Simulation summary

compound & space group & functional & refractive index at long wavelengths & electronic permittivity & refractive index at 589 nm & birefringence at long wavelengths & birefringence at 589 nm & onset of direct absorption at 1 per μm [eV] \\
\hline
ErAcPdSe$_3$ & P2$_1$/m & r²SCAN+rVV10 shifted to the HSE06 gap & 2.99 & 8.94 & 3.29 & 0.066 & 0.279 & 1.38 \\